Simulation summary

HfV3Ga2N2 (P3m1, no. 156), point defect P_N (next to 3 Hf and 3 V), on 1 of 8 sublattice sites / DFT (LDA) / DOS near EF (about ±0.4 eV): 0.664 states/eV per atom